{"formula": "tetragonal InPd6Sn", "sg": "P4/mmm", "xc": "DFT (r2SCAN)", "ħω_p (intraband, unscreened) [eV]": 4.31, "smallest eigenvalue of the unscreened plasma frequency tensor [eV]": 4.26, "Q_LSP (−ε′/ε″) at 633 nm": 0.40, "solar-weighted absorptance of an optically thick sample [%]": 37, "visible light transmission (VLT) through a 10 nm film [%]": 18, "spectral extent of optical hyperbolicity [eV]": 0.00}
{"formula": "triclinic F7O5V4", "sg": "P1", "xc": "r2SCAN+U", "pressure derivative of the band gap [meV/GPa]": 9.8, "calculated band-gap deformation potential dE_g/d ln V [eV]": -0.26, "calculated direct-gap volume deformation potential a_V [eV]": -0.31, "logarithmic derivative of the magnetic moment with respect to volume": 0.06, "incompressibility K [GPa]": 26.4}
{"formula": "monoclinic C5H4OS3", "sg": "P2_1/c", "xc": "r2SCAN+rVV10", "principal EFG component V_zz at the O site [×10²¹ V/m²]": -11.9, "EFG asymmetry parameter η at the O site": 0.31, "O NQCC (absolute value) [MHz]": 7.39, "maximum oxygen nuclear quadrupole resonance (NQR) frequency [MHz]": 2.18}
{"formula": "orthorhombic PdSn3Y4", "sg": "Pmm2", "xc": "DFT (r2SCAN)", "Drude plasma frequency [eV]": 2.67, "square root of the mean-square Fermi velocity [×10⁵ m/s]": 3.46, "ρλ [×10⁻¹⁶ Ω m²]": 26.1, "minimum plasma frequency [eV]": 1.72, "maximum plasma frequency [eV]": 3.31, "ρ_0λ along the best axis [×10⁻¹⁶ Ω m²]": 20.0}
{"formula": "SrAg3Mn4O12", "sg": "Im-3", "xc": "r2SCAN+U", "local magnetic moment on Ag [μB]": 0.08, "local magnetic moment on Mn [μB]": 3.28, "local magnetic moment on O [μB]": -0.03}
{"formula": "rhombohedral CaGa2O7Sb2", "sg": "R32", "xc": "DFT (r2SCAN)", "average Bader volume per Ca atom [Å^3]": 13.1, "average Bader volume per Ga atom [Å^3]": 8.7, "average Bader volume per Sb atom [Å^3]": 22.4, "average Bader volume per O atom [Å^3]": 16.4}
{"formula": "hexagonal BiFr2Na", "sg": "P6_3/mmc", "xc": "r2SCAN+rVV10", "average Bader volume per Fr atom [Å^3]": 50.1, "average Bader volume per Na atom [Å^3]": 14.8, "average Bader volume per Bi atom [Å^3]": 76.5}
{"formula": "orthorhombic CsCuLa2S4", "sg": "Cmcm", "xc": "r2SCAN+rVV10", "average Bader volume per Cs atom [Å^3]": 34.9, "average Bader volume per La atom [Å^3]": 21.3, "average Bader volume per Cu atom [Å^3]": 14.3, "average Bader volume per S atom [Å^3]": 30.8}
{"formula": "orthorhombic ordered Rb0.5K0.5AuS", "sg": "Amm2", "xc": "r2SCAN+rVV10 shifted to the HSE06 gap", "index of refraction for a-polarized light (589 nm)": 2.49, "index of refraction along b at a wavelength of 589 nm": 2.03, "refractive index n_c at 589 nm": 2.33}
{"formula": "TaNi5Pt6", "sg": "Cmmm", "xc": "DFT (r2SCAN)", "Ta 5d partial density of states at the Fermi level per eV per Ta atom": 0.26, "Ni 3d partial density of states at the Fermi level per eV per Ni atom": 1.09, "Pt 5d partial density of states at the Fermi level per eV per Pt atom": 0.46}
{"formula": "cubic CaCu4Pd", "sg": "F-43m", "xc": "DFT (r2SCAN)", "R(450 nm) [%]": 55, "R(550 nm) [%]": 57, "R(633 nm) [%]": 61, "R(650 nm) [%]": 62}
{"formula": "La2TiVS6", "sg": "P21/c", "xc": "DFT (r2SCAN)", "electron effective mass along b [m₀]": 0.97, "electron m* at 17° relative to the a axis [m₀]": 2.8, "electron effective mass at 17° from the normal to the ab plane [m₀]": 6.2}
{"formula": "orthorhombic Ni3Zn", "sg": "Pmmn", "xc": "DFT (r2SCAN)", "real part of the dielectric function at 633 nm": -13, "ε″(633 nm)": 19}
{"formula": "Sr2ZnInN", "sg": "P21/m", "xc": "r2SCAN+rVV10", "shear modulus μ [GPa]": 18.2, "elastic modulus [GPa]": 47.6, "Poisson ratio": 0.31, "mass density [g cm⁻³]": 4.84, "incompressibility K [GPa]": 40.6, "universal anisotropic index": 0.70}
{"formula": "orthorhombic NpRa2S4", "sg": "Pbam", "xc": "r2SCAN+rVV10", "effective density of states in the valence band at 300 K [cm^-3]": 3.2e+20, "VB1–VB2 splitting in the spin channel of the VBM [eV]": 0.00, "ΔE to VB top of opposite spin [eV]": 0.78}
{"formula": "monoclinic Al2Br6I2Mn", "sg": "C2/m", "xc": "r2SCAN+U+rVV10", "maximum spin moment within an atomic sphere [μB]": 4.57}